DFT results

Within PBEsol, the (100) surface of HfNiGe2 [P4/nmm] (d_slab = 5.7 Å) is found to have a mean NN distance of 2.521 Å, an extent of the slab's atomic coordinates along the surface normal of 4.112 Å and a shortest interatomic distance d_min of 2.308 Å.